When C14H8AuP6O2 in P-1 (at 3 GPa) is calculated with HSE06+D3(BJ), the DOS within ~0.4 eV of EF is 0.065 states/eV per atom. When In1 Ni6 O8 in #225 is calculated with DFT-r2SCAN, the DOS within ~0.4 eV of EF is 0.649 states/eV per atom, the spin polarization ratio near the Fermi energy is -42.16 % and the highest spin moment of any atom is 0.177 μ_B.